DFT results

| Compound | Space group | Case | Functional | Result |
|---|---|---|---|---|
| InGa4AsSb4 | No. 160 | neutral native Ga interstitial, simulation box of 30 atoms | PBEsol | density of states N(E) averaged over approximately E_F ± 0.4 eV 0.161 states/eV per atom |
| face-centered cubic Pd | - | - | PBEsol | density of states N(E) averaged over approximately E_F ± 0.4 eV 1.771 states/eV per atom |
| YVGe | No. 129 | Er atom occupying an Y lattice site, 1 in every 8 substituted | PBEsol | density of states N(E) averaged over approximately E_F ± 0.4 eV 1.037 states/eV per atom; spin polarization near the Fermi level -15.38 %; net spin magnetisation per cell 6.46 Bohr magnetons; maximum spin magnetic moment on a single atom 2.675 Bohr magnetons |
| Sc2Pt3Al | No. 166 | neutral Sc-on-Al antisite, simulation box of 24 atoms | MS0 | density of states N(E) averaged over approximately E_F ± 0.4 eV 0.509 states/eV per atom |
| BaAu2GaSi | No. 67 | Ag atom occupying an Au lattice site (4-fold site), 1 in every 12 substituted | r²SCAN+rVV10 | density of states N(E) averaged over approximately E_F ± 0.4 eV 0.461 states/eV per atom |
| Au7In3 | No. 165 | Pd atom occupying an Au lattice site (next to 7 Au and 3 In), 1 in every 42 substituted | PBEsol | density of states N(E) averaged over approximately E_F ± 0.4 eV 0.242 states/eV per atom |
| Ti2Ru3IrAl2 | No. 123 | neutral Ti-on-Ru antisite (next to 8 Ti), simulation box of 32 atoms | HSE06 | density of states N(E) averaged over approximately E_F ± 0.4 eV 0.333 states/eV per atom |
| Ta2NbWC3 | No. 160 | neutral Ta-on-W antisite, simulation box of 28 atoms | HISS | density of states N(E) averaged over approximately E_F ± 0.4 eV 0.272 states/eV per atom |